Compound; Symmetry; System; Functional; Remark; Result
molybdenum tetraiodide (MoI4); Cmc21; -; rev-vdW-DF2; open d shells are described poorly without a U; "energy of a P2/c polymorph relative to this structure 0.027 eV per atom; energy of a P-31m polymorph relative to this structure 0.025 eV per atom"
Si-substituted polar orthorhombic ZrO2 (6.25% of cation sites) with plane-by-plane dopant filling of adjacent cation planes normal to the Pca2_1 c axis; -; stress-free, Zr30Si2O64 cell, single domain, axis 1 the long one and 3 along the polarization as counted from fluorite; r2SCAN+rVV10; not checked against measurements; "elastic stiffness coefficient c11 (Voigt notation) 292 GPa; elastic stiffness coefficient c22 (Voigt notation) 368 GPa; elastic stiffness coefficient c33 (Voigt notation) 356 GPa; elastic stiffness coefficient c23 (Voigt notation) 124 GPa; elastic stiffness coefficient c13 (Voigt notation) 89 GPa; elastic stiffness coefficient c12 (Voigt notation) 122 GPa"
amorphous In-Ga-Zn-O (In:Ga:Zn = 3:1:1); -; 14 Zn atoms, defect-free, quenched sample 2; LAK on r2SCAN geometries; "such values missed their lab check; a learned potential made the glass"; "mean absolute C_Q(⁶⁷Zn) (all sites) 20.3 MHz; ⁶⁷Zn QCC C_Q (mean magnitude over the 9 atoms with oxygen coordination number 4) 20.3 MHz; ⁶⁷Zn QCC C_Q (mean magnitude over the 5 atoms with oxygen coordination number 5) 20.2 MHz"
Si vacancy near the interface of HfO2/SiO2 on Si0.75Ge0.25(001) strained to Si; -; 1.7 Å into the Si0.75Ge0.25 from interface 1, the upper (001) face of Si0.75Ge0.25 against SiO2, at a site bonded to 1 Ge + 3 Si; hybrid DFT (HSE06); "one site in one model; this method missed its lab check"; Fermi contact coupling of 29Si at the atom carrying the most spin, charge state +1 -273.6 MHz
amorphous HfO2 surface with an OH density of 6.7 nm⁻²; -; "HfCl4 adsorbed on a full inhibitor layer of benzenethiol (bound by PhSH + OH* → C6H5S* + H2O; 4.2 per nm²), 1.19 nm² cell"; transition-state theory on HSE06-D3(BJ)//r2SCAN+rVV10; "not checked against measurements; one patch of a glass that a learned potential made; with estimated vibrations"; "150 °C rate constant for desorption as the intact molecule, as log10(k/s⁻¹) 10.1; 250 °C rate constant for desorption as the intact molecule, as log10(k/s⁻¹) 11.7; 350 °C rate constant for desorption as the intact molecule, as log10(k/s⁻¹) 12.7"
dissociative (e,2e) reaction of gas-phase NbO yielding Nb⁺ and atomic O; -; -; B2GP-PLYP-D3(BJ)//ωB97X-D3(BJ); "not checked against measurements; an atom's spin-orbit lowering may be too small"; thermochemical threshold at 0 K 14.46 eV
silicon nitride (Si3N4); P63/m; β-Si3N4-type structure, in biaxial tension in (0001), equal strains in the plane, free along its normal; DFT (r2SCAN); -; "average in-plane true stress at 12% biaxial strain 45.1 GPa; average in-plane true stress at 12.8% biaxial strain 45.4 GPa; average in-plane true stress at 14% biaxial strain 44.9 GPa; average in-plane true stress at 16% biaxial strain 33.8 GPa"
amorphous-phase SiO2, θ(F) = 4.1 nm⁻²; -; "etch step (*O)2SiF2 + Cl(g) → (*O)SiClF2 + *O• (Cl• breaking the Si-O back bond, from the Si side; once the site has reacted with 1 HF), at a site where one Si atom starts bonded to F at 1.56, F at 1.57, O at 1.60, O at 1.60 Å, 1.45 nm² cell"; r2SCAN+rVV10; "one patch of a glass that a learned potential made; one site of one small amorphous model; the surface is metastable, as it has a lower form"; "Bader charge of the reacting Si atom at the transition state 3.32 e; Bader charge of the reacting O atom at the transition state -1.10 e; Bader charge of the reacting Cl atom at the transition state -0.52 e"
isolated system of one neutral chromium atom and one neutral yttrium atom; -; lowest electronic state found, relative to the separate atoms; scalar-relativistic ωB97M-V; not checked against measurements; "E_int at R = 2 Å 0.676 eV; E_int at R = 2.2 Å 0.272 eV"
Ru(0001) surface with a full monolayer of hydrogen adsorbed at fcc sites; -; "reaction SiMe3(NMe2) → C5H14NSi* + H* (by C-H scission; SiMe3(NMe2) = (dimethylamino)trimethylsilane), 1.01 nm² cell"; RPBE//r2SCAN+rVV10; "r2SCAN+rVV10 missed its lab check on barriers; a structure isn't fully relaxed; the saddle may be that of another motion"; "activation energy from the adsorbed state 1.47 eV; transition-state energy referenced to the reactants at infinite separation 1.88 eV"
GaSb; F-43m; Tl on Ga's site at the antiphase boundary on (110), charge 0; r2SCAN (VASP); -; "Bader charge of Tl at the site nearest the fault plane 0.0 e; closest thallium–gallium contact at the position nearest the plane of the fault 2.578 Å; off-center displacement of Tl at the site closest to the fault plane 0.15 Å; Bader charge on Tl in the bulk-like region far from the fault 0.1 e; shortest nearest-neighbour distance d(Tl–Sb) at a site remote from the fault 2.825 Å; off-center displacement of Tl far from the fault 0.00 Å"
amorphous indium zinc oxide with an atomic In:Zn ratio of 1:1; -; O atom (neighbours Zn at 1.98 Å (which has 4 O), In at 2.05 Å (5 O), In at 2.16 Å (6 O)), defect-free, quenched sample 2, 1 eV broadening, energy scale calibrated to ZnO's measured peak; r2SCAN with a full core hole; "such values missed their lab check; a learned potential made the glass"; "O K-edge XANES onset energy at σ = 0.25 Mb 531.27 eV; O K-edge XAS centroid (528–548 eV) 537.99 eV; O K-edge XANES peak energy (peak 1 of 3) 533.8 eV; O K-edge XAS peak position (peak 2 of 3) 536.6 eV; energy position of peak 3 of 3 in the O K-edge absorption spectrum 547.1 eV"
amorphous Al2O3 surface with an OH density of 7.2 nm⁻²; -; "MoOF4 adsorbed on a full inhibitor layer of acetic acid (bound by AcOH + OH* → C2H3O2* + H2O; 5.4 per nm²), less one molecule per cell,, 1.11 nm² cell"; HSE06-D3(BJ)//r2SCAN+rVV10; "not checked against measurements; a better pose may have been missed; includes a rearrangement of the surface; one patch of a glass that a learned potential made; the reference layer relaxed to a lower form; the slab has a lower form"; molecular adsorption energy (negative if bound) -1.04 eV
the gas-phase reaction Hf(N(CH3)2)4 + cyclo[CH2SiH2CH2SiH2] → Hf(CH2SiH2CH2SiH2N(CH3)2)(N(CH3)2)3; -; "second reactant: a molecular model of a carbosilane ring of two Si; surface modeled: a low-k organosilicate"; transition-state theory with Eckart tunneling on r2SCAN-D4//ωB97X-D3(BJ); "not checked against measurements; another of the model's groups binds in the highest saddle, which may lie too low"; "log10 k_HPL at 100 °C (k in cm³/molecule/s) -22.4; log10 k_HPL at 200 °C (k in cm³/molecule/s) -21.3; log10 k_HPL at 300 °C (k in cm³/molecule/s) -20.5; log10 k_HPL at 400 °C (k in cm³/molecule/s) -19.8"
aqueous [Sb(C6H6O7)(OH)]; -; "distorted seesaw, singlet, ligand bound by 1 alcohol O and 2 carboxyl O, protonated at carboxyl O ×2; ligand, in any protonation state: citrate"; B3LYP-D4/C-PCM with no outer waters; -; "oxygen–hydrogen bond length for the most positive hydrogen 0.977 Å; zero-point energy (ZPE) 375.6 kJ/mol; Sb coordination number 4"
amorphous In-Ga-Zn oxide (In:Ga:Zn = 1:1:4); -; "O atom (neighbours Zn at 1.87 Å (which has 4 O), Zn at 2.07 Å (4 O), In at 2.10 Å (5 O), Zn at 2.44 Å (5 O); 3.99 Å from the defect) at an O vacancy (charge 0; the missing O was bonded to 1 Ga and 2 Zn; nearest metals Ga at 1.5 Å, Zn at 1.7 Å, Zn at 1.7 Å, Zn at 3.4 Å and Zn at 3.4 Å)"; DFT (r2SCAN); "not checked against measurements; a learned potential made the glass; with the core hole its sign may differ"; "O 1s binding energy shift without final-state effects, relative to the O average in the defect-free film -0.37 eV; ΔEB(O 1s, initial state) with respect to the same site in the defect-free cell 0.25 eV"
amorphous InGaZnO4; -; "Zn atom (bonded to 4 O; 2.63 Å from the defect) at interstitial H (charge -1; as H on metal; nearest metals In at 1.9 Å, Ga at 2.0 Å, Zn at 2.6 Å, Ga at 3.1 Å and Zn at 3.4 Å)"; LAK on r2SCAN geometries; "such values missed their lab check; a learned potential made the glass; usually not the lowest form at this charge"; zinc-67 quadrupolar coupling C_Q 17.9 MHz
W atom occupying the B lattice site of a freestanding h-BN single layer; -; -; hybrid DFT (HSE06); such values missed their lab check; "charge-state transition level (2+/+) referenced to the VBM -1.20 eV; defect level ε(+2/+1) with respect to the vacuum level -7.77 eV; charge-state transition level (+/0) referenced to the VBM 1.37 eV; defect level ε(+1/0) with respect to the vacuum level -5.20 eV; charge-state transition level (0/-) referenced to the VBM 5.11 eV; defect level ε(0/-1) with respect to the vacuum level -1.46 eV"
NH2* + O* -> NH* + OH* on Al/Rh-terminated RhAl (110); -; -; harmonic transition-state theory on RPBE//rev-vdW-DF2; -; "lg(kf/s⁻¹) at 200 °C, site-normalised, unit coverages 1.5; lg(kf/s⁻¹) at 300 °C, site-normalised, unit coverages 3.5; lg(kf/s⁻¹) at 400 °C, site-normalised, unit coverages 4.9; log10(k_rev/s⁻¹) at 300 °C, per site at unit coverages 4.5"
titanium trialuminide (TiAl3); I4/mmm; diffusion of interstitial B, at the highest saddle for diffusion in three dimensions, B next to 5 Al and 1 Ti, host Al displaced off the lattice sites; DFT (r2SCAN); -; "net Bader charge of boron -2.42 e; V_Bader(B) 18.5 Å^3"
TiCl2* → TiCl* + Cl* on the Si-terminated C54-TiSi2(111) surface; -; -; harmonic transition-state theory on r2SCAN+rVV10//rev-vdW-DF2; the same calculation in rev-vdW-DF2 missed its lab check on barriers; "log10(kf/s⁻¹) at 200 °C 7.2; log10(kf/s⁻¹) at 300 °C 8.1; log10(kf/s⁻¹) at 400 °C 8.8; log10(k_rev/s⁻¹) at 300 °C, per site at unit coverages 9.7"
indium-doped wurtzite GaN (16.7% of cation sites); -; (0001) film at -3% biaxial strain, one quasi-random Ga40In8N48 cell; DFT (r2SCAN); not checked against measurements; "a 3.147 Å; lattice parameter c 5.357 Å"
gas-phase reaction Ag(hfac)(thf) → Ag(hfac) + THF; -; hfac: hexafluoroacetylacetonato, thf: tetrahydrofuran; a collision-limit estimate on r2SCAN-D4//PBE0-D3(BJ); not checked against measurements; "upper bound on log10(k∞/s⁻¹) at 200 °C 8.9; upper bound on log10(k∞/s⁻¹) at 300 °C 10.7; upper bound on log10(k∞/s⁻¹) at 400 °C 11.9"
gas-phase ion-pair formation e⁻ + PGMEA → CH3OCH2CHCH3⁺ (rearranged) + OAc⁻ + e⁻; -; parent molecule: 1-methoxy-2-propyl acetate; r2SCAN-D4//ωB97X-D3(BJ); not checked against measurements; thermochemical threshold at 0 K 6.49 eV
aqueous-phase Si–O bond scission in the SiO2 cluster model Si(OSiH3)(OH)2-OSiH3 by HO2⁻ without O–O cleavage in the anion; -; 3 further explicit waters, etchant at 1 mol/L, associative path; ωB97M-V/SMD//B3LYP-D4; this method missed its lab check; "in vacuo electronic energy contribution to the free energy of activation at 25 °C 40.6 kJ/mol; ΔΔG‡_solv (continuum model, 25 °C) 17.3 kJ/mol; ZPE contribution to ΔG‡ at 25 °C 0.6 kJ/mol; thermal enthalpy term ΔH‡_therm of the Gibbs energy of activation at 25 °C -4.8 kJ/mol; ΔG‡ − ΔH‡ at 25 °C (entropic term, −TΔS‡) 12.3 kJ/mol"
LuAuAl; P-62m; r2SCAN structure; r2SCAN + Boltzmann transport with a constant relaxation time; "this method missed its lab check on Hall coefficients for a constant mean free path; so anisotropic that a polycrystal's value can lie far from the mean"; "295 K ordinary Hall coeff. (low field, B along a, − for electrons, + for holes) 3.76 ×10⁻¹⁰ m³/C; RH (ordinary, B → 0, B ∥ c, T = 295 K, negative if electron-like) 12.5 ×10⁻¹⁰ m³/C; 295 K ordinary Hall coeff. (low field, avg. over directions, − for electrons, + for holes) 6.67 ×10⁻¹⁰ m³/C"
zinc blende SiGe; -; diffusion of interstitial Br, an ordered alloy, path: the lowest for long-range travel, charge +1; hybrid DFT (HSE06); "a rival form or path lies close; an unconfirmed saddle; not checked against measurements"; "lowest principal component of the activation elastic dipole tensor, transition state minus the orientation average of the ground state (positive if the crystal expands) -3.7 eV; intermediate principal component of the activation elastic dipole, saddle point minus orientation-averaged ground state (positive if it expands the crystal) 0.3 eV; ΔP_max, largest principal elastic dipole of the transition state after subtracting the orientation-averaged ground-state dipole (positive for dilatation of the crystal) 9.4 eV"
zinc blende aluminium phosphide; -; Co_i defect; hybrid DFT (HSE06); "a lower state may be missing; less sure for a partly filled d or f shell; this method missed its lab check"; "charge-state transition level (+/0) referenced to the VBM 2.14 eV; charge-state transition level (+/0) under the CBM 0.14 eV"
dissociation of adsorbed SiClI2 into SiI2* and Cl* on Si-terminated CoSi2(111); -; -; RPBE//rev-vdW-DF2; not checked against measurements; reaction energy relative to isolated adsorbed species, without coadsorbate interactions -0.03 eV
Mo(110)/4 ML Ti(0001)/Mo(110) (bcc/hcp/bcc) stack; -; listed from the bottom up, matched at 15:14:15 surface cells, strained by up to 0.9%, close-packed rows parallel; LAK + Landauer transport; "the same calculation in r2SCAN missed its lab check on sharp joins of pure metals; an idealized interface"; "specific resistance 2.96 fΩ m²; average electron reflection coefficient 76.5 %; ballistic Landauer conductance per unit area 0.2584 ×10¹⁵ S/m²"
hexagonal gallium(III) nitride; -; V_N-Sn_Ga, net spin 0 μB at charge +2 and 1 μB at charge +1; DD-r2SCAN; "from an extrapolated curve; such barriers missed their lab check, and real ones can be far lower"; classical electron capture barrier at charge +2 from the configuration coordinate diagram 0.06 eV
layered hexagonal (held flat) GaN with Zn on 4.17% of the cation sites and Hf on 4.17% of the cation sites; -; stress-free, one quasi-random Ga44Zn2Hf2N48 cell; DFT (r2SCAN); not checked against measurements; ΔE relative to wurtzite 435.3 meV per formula unit